CsCl-type PdLi (No. 221), (001) plane strained biaxially by -1%; PBEsol; density of states N(E) averaged over approximately EF ± 0.2 eV 0.347 states/eV per atom; average Fermi velocity 7.467 10⁵ m/s; strain energy Es 0.633 meV/atom; mean biaxial stress (tension positive) -0.659 GPa
Bi2Zn (I4/mmm); PBE+D3(BJ); density of states N(E) averaged over approximately EF ± 0.2 eV 0.556 states/eV per atom
InSnPBr (No. 160); optB88-vdW; density of states N(E) averaged over approximately EF ± 0.2 eV 0.461 states/eV per atom; average Fermi velocity 4.665 10⁵ m/s; polycrystalline shear modulus in the Voigt-Reuss-Hill approximation 12.47 GPa; E_Hill 32.75 GPa; C11 53.52 GPa; C12 17.37 GPa
Li2AuGa (No. 216); PBE; density of states N(E) averaged over approximately EF ± 0.2 eV 0.303 states/eV per atom; average Fermi velocity 10.18 10⁵ m/s
NbCo2Mo (No. 99); PW91; density of states N(E) averaged over approximately EF ± 0.2 eV 1.108 states/eV per atom; average Fermi velocity 2.953 10⁵ m/s
TaS2, sheet, on the lattice of TaSe2; PBE; density of states N(E) averaged over approximately EF ± 0.2 eV 0.627 states/eV per atom
MnFeNi6 (P4/mmm), +2% biaxial strain in the (001) plane; PBE; density of states N(E) averaged over approximately EF ± 0.2 eV 0.725 states/eV per atom; spin polarization near EF -44.48 %; largest single-site spin moment (m_max) 3.400 μB; strain energy Es 5.983 meV/atom; mean biaxial stress (tension positive) 4.199 GPa
WP2 (No. 12), uniaxial [001] strain of +3%; PBE; density of states N(E) averaged over approximately EF ± 0.2 eV 0.259 states/eV per atom; strain energy Es 11.77 meV/atom; σ (uniaxial, tension positive) 8.549 GPa
CuGe3Se3Te (P4/mmm); PBE; density of states N(E) averaged over approximately EF ± 0.2 eV 0.452 states/eV per atom
NbPdCo2Si4 (No. 6), pressure: 8 GPa; PBEsol; density of states N(E) averaged over approximately EF ± 0.2 eV 0.450 states/eV per atom
purple plague (AuAl2), pressure: 10 GPa; PBEsol; density of states N(E) averaged over approximately EF ± 0.2 eV 0.289 states/eV per atom; average Fermi velocity 11.04 10⁵ m/s; direction-averaged Drude plasma frequency 7.779 eV; direction-averaged resistivity scaling figure of merit (ρ0λ) 9.761 10⁻¹⁶ Ω m²
Te (No. 12); PBE (remark: doubtful: the k-mesh, or the interpolation on it, may be too coarse); density of states N(E) averaged over approximately EF ± 0.2 eV 0.295 states/eV per atom; average Fermi velocity 6.325 10⁵ m/s
InBPAs (No. 156), (10-10) plane strained biaxially by +1.6%; PBEsol; density of states N(E) averaged over approximately EF ± 0.2 eV 0.102 states/eV per atom; strain energy Es 5.560 meV/atom; mean biaxial stress (tension positive) 2.929 GPa
TaVRu2 (No. 123), (001) plane strained biaxially by -0.75%; revTPSS; density of states N(E) averaged over approximately EF ± 0.2 eV 0.884 states/eV per atom; average Fermi velocity 3.727 10⁵ m/s
WTi2 (No. 139); PW91; density of states N(E) averaged over approximately EF ± 0.2 eV 1.708 states/eV per atom; average Fermi velocity 2.742 10⁵ m/s
K5NBr2 (No. 123); r2SCAN+rVV10 (remark: doubtful); density of states N(E) averaged over approximately EF ± 0.2 eV 0.162 states/eV per atom
Mo3C2 (No. 194); AM05; density of states N(E) averaged over approximately EF ± 0.2 eV 0.599 states/eV per atom
TiNbO4 (No. 65), (100) plane strained biaxially by -3%; optB88-vdW+U; density of states N(E) averaged over approximately EF ± 0.2 eV 0.497 states/eV per atom; strain energy Es 40.17 meV/atom; mean biaxial stress (tension positive) -19.82 GPa
Ir2GeSi2 (No. 139); r2SCAN; density of states N(E) averaged over approximately EF ± 0.2 eV 0.343 states/eV per atom
SbGaSe2Te (C2/m), +3% biaxial strain in the (100) plane, other dimensions held; r2SCAN+D3(BJ) (remark: doubtful); density of states N(E) averaged over approximately EF ± 0.2 eV 0.254 states/eV per atom; strain energy Es 14.73 meV/atom
Au5Bi (No. 155), uniaxially strained by +1.6% along [1-100], zero transverse strain; PBE+D3; density of states N(E) averaged over approximately EF ± 0.2 eV 0.251 states/eV per atom; strain energy Es 1.465 meV/atom; σ (uniaxial, tension positive) 1.442 GPa
NiPdGeSi (No. 6), (100) plane strained biaxially by -1%; PBE; density of states N(E) averaged over approximately EF ± 0.2 eV 0.258 states/eV per atom
CuO, nanosheet, +2.4% in-plane uniaxial strain perpendicular to the shortest lattice vector; revPBE; density of states N(E) averaged over approximately EF ± 0.2 eV 0.445 states/eV per atom
HfZr2NbN4 (R3m); PBEsol; density of states N(E) averaged over approximately EF ± 0.2 eV 0.365 states/eV per atom
ordered PtGe0.5Si0.5 (No. 123), constrained to the Ni2GeSi lattice; LDA (remark: doubtful: it relaxed to a cell whose proportions differ from the given one's by over 8%); density of states N(E) averaged over approximately EF ± 0.2 eV 0.270 states/eV per atom; average Fermi velocity 10.00 10⁵ m/s
ZrPtSe4 (No. 10), pressure: 8 GPa; LDA (remark: doubtful); density of states N(E) averaged over approximately EF ± 0.2 eV 0.161 states/eV per atom
ZrCu (No. 221), (001) plane strained biaxially by +0.75%; LDA; density of states N(E) averaged over approximately EF ± 0.2 eV 1.284 states/eV per atom; average Fermi velocity 3.222 10⁵ m/s; strain energy Es 0.093 meV/atom; mean biaxial stress (tension positive) 0.307 GPa
NbMo2CrN4 (No. 10), uniaxial [100] strain of +2.25%; SCAN; density of states N(E) averaged over approximately EF ± 0.2 eV 0.520 states/eV per atom; largest single-site spin moment (m_max) 0.000 μB
WSn2S3Se3 (No. 156); PBE; density of states N(E) averaged over approximately EF ± 0.2 eV 0.203 states/eV per atom
Ta3CN2 (Amm2); PBEsol (remark: doubtful: the average over energy may be far from the value at the Fermi level itself, and can even change the other way); density of states N(E) averaged over approximately EF ± 0.2 eV 0.221 states/eV per atom
SnTe (No. 166), constrained to the GeTe lattice; PBE (remark: doubtful); density of states N(E) averaged over approximately EF ± 0.2 eV 0.138 states/eV per atom
MnCoPI (P3m1); PBE; density of states N(E) averaged over approximately EF ± 0.2 eV 0.661 states/eV per atom; average Fermi velocity 2.842 10⁵ m/s; spin polarization near EF 11.88 %; largest single-site spin moment (m_max) 3.717 μB